Simulation summary

* Al2NP in Pmn21: sX-LDA calculated band gap 0.51 eV
* LaTiNbO6 in P-31c: MS2 (remark: doubtful: it includes the strain energy of another functional's geometry) formation energy -3.18 eV/atom
* trigonal CsCrS₂O₈ in P3̄: OFR2 volume 14.5 Å³/atom
* trigonal ZrTaSTe₃ in P3m1: optB88-vdW volume 26.9 Å³/atom
* trigonal Hf₂Sn₃S₂Se₈ in P3m1, +1.5% biaxial strain in the (0001) plane: HSE06+D3 strain normal to the (0001) plane -0.924 %
* trigonal Zn₃Sb₂ in P3̄m1: MACE-MPA-0 (machine-learned potential) formation energy 0.04 eV/atom; vs measured: Zn3Sb2 (phase not stated): formation enthalpy -30.5 kJ/mol, or -0.0632 eV/atom (298 K)
* tetragonal SrNi₂P₂ in I4/mmm, +1.2% biaxial strain in the (110) plane: rMS-RPBEl volume 17.3 Å³/atom
* trigonal Ti₃Ta₂AlC₂ in P3m1: PET-OMat-S (machine-learned potential) lowest optical phonon at the zone centre (negative if imaginary) 60.57 cm⁻¹
* trigonal Hf₄NbS₈Te₂ in P3m1, -1% uniaxial strain along [11-20]: PBEsol+DMFT largest lasting moment of a d shell in the paramagnet 0.273 μB, largest instantaneous moment of a d shell 1.749 μB, mass enhancement of the quasiparticles 1.135
* monoclinic Y₂S₂Se in C2/m: r²SCAN volume 27.1 Å³/atom
* trigonal W₂Mo₂CrN₅ in P3m1: TPSS calculated band gap 0.00 eV
* α-Cr, +6.75% shear strain between [001] and [110]: optPBE-vdW density of states within about 0.2 eV of the Fermi level 0.745 states/eV per atom, mean Fermi velocity 5.121 10⁵ m/s, energy relative to the unstrained cell 15.88 meV/atom, shear stress 6.586 GPa
* hexagonal Ti₃VC₂P₂ in P6̄m2, P-6m2 order with 20% unlike pairs: HSE (remark: doubtful: it includes the strain energy of another functional's geometry) formation energy -1.09 eV/atom
* TaNb2VN4 in Pmm2, at 6 GPa: r²SCAN longest distance from Ta to its first shell of neighbours 2.170 Å, change in volume -1.707 %
* monoclinic ZrHf₂GeO₈ in Cm: r²SCAN calculated smallest direct gap 4.533 eV
* monoclinic GaBN₂ in C2/m: r2SCAN+rVV10 mean electron effective mass 0.46 m_e
* TiReS4 in P-3m1, at 1 GPa: HSE net magnetic moment 0.15 μB/atom
* tetragonal InGa₂BP₄ in P4̄2m: PBE0 calculated smallest direct gap 2.181 eV
* orthorhombic MnFe₁₄Al in Cmmm, +0.5% uniaxial strain along [001]: r²SCAN density of states within about 0.4 eV of the Fermi level 0.733 states/eV per atom, spin polarisation near the Fermi level -14.99 %, largest spin moment on one atom 2.591 μB
* monoclinic C₆H₆N₂O₄S in Cc: HSE06+D3 calculated band gap 3.93 eV
* monoclinic SO₃ in P2₁/c, +1% biaxial strain in the (001) plane: r2SCAN+D3(BJ) longest distance from O to its first shell of neighbours 1.631 Å, strain normal to the (001) plane -0.539 %
* orthorhombic PbSn₂HgTe₄ in Imma, Imma order with 62% unlike pairs: PET-OMat-S (machine-learned potential) volume 32.6 Å³/atom
* tetragonal Y₂Co₄Si₃P in P4mm, -2% uniaxial strain along [110]: PET-OMat-S (machine-learned potential) energy relative to the unstrained cell 4.234 meV/atom, uniaxial stress, positive in tension -4.907 GPa
* cubic MnCu₂Ga in Fm3̄m, started as Fm-3m: GGA-PBEsol (remark: without LO-TO splitting) highest zone-center phonon frequency 233 cm-1